Simulation summary

Formula	Space group	Case	Theory	Remark	Result
HfCs12SiTe2F16	P-3m1, trigonal	(01-12) surface	band alignment in G0W0 (on r2SCAN's bands)	the crystal distorts in a learned potential	ionisation energy of the most stable surface (G₀W₀) 3.68 eV; electron affinity χ at the G_0W_0 level -1.19 eV
ZnLi2GeO4	Pc, monoclinic	-	r²SCAN	-	ρ_calc 4.16 g/cm³; decomposition energy (negative if stable) -35 meV atom⁻¹; cohesive energy per atom 4.53 eV/atom
Rh2InGa	Fm-3m	(331) surface	r²SCAN	-	surface formation energy 1.31 J/m²
Ga2Sr5Ge	I4/mcm, tetragonal	-	r²SCAN	the magnetic order is undecided	magnetic moment 0.18 μB/atom
Ta3Sc4C7	R-3m, rhombohedral	-	r²SCAN	-	bulk modulus 229 GPa
KGdC2O6	R-3, rhombohedral	(0001) surface	r²SCAN	may be polar	surface formation energy 0.80 J/m²
Sc2KAsS2	P63/mmc, hexagonal	(0001) surface	r2SCAN+rVV10	-	surface formation energy 0.75 J/m²
MnCoCa2Si2O10	P-1, triclinic	-	HSE	-	magnetic moment 0.00 μB/atom